Cu9Sn2Rh (Immm) was studied in optB86b-vdW (remark: doubtful: it includes the strain energy of another functional's geometry), where its enthalpy of formation equals 0.02 eV/atom. Within hybrid DFT (HSE06), KLi5H4At2 (C222) is found to have an enthalpy of formation of -0.64 eV/atom.